trigonal Ag$_3$PO$_4$ (P$\bar{3}$m1, trigonal)
functional: r2SCAN+D3(BJ)
remark: without LO-TO splitting
maximum zone-center phonon frequency (no LO-TO splitting): 1006 cm⁻¹

monoclinic Pb$_2$BiSbSe$_5$ (Cm, monoclinic)
functional: r²SCAN
volume per atom: 31.1 Å3/atom

Ir6Zn3Al2Ga (Immm), +1.2% shear strain between [001] and [010]
functional: GGA-PBEsol
remark: without LO-TO splitting
maximum zone-center phonon frequency (no LO-TO splitting): 335 cm⁻¹

pyrite-type RuS2 (Pa-3)
functional: LDA
computed minimum direct band gap: 0.728 eV
measured: smallest direct gap 1.85 eV